Simulation summary

DFT (PBE) run on Gd2CoGa4Al4 (P4/mmm), +3.6% shear strain between [110] and [001] finished: mean distance to the nearest neighbour = 2.721 Å, shortest distance from Co to its first shell of neighbours = 2.462 Å, longest distance from Co to its first shell of neighbours = 2.520 Å
PBE+D3(BJ) run on Hg7SSe6 (Imm2) finished: volume = 29 Å³ per atom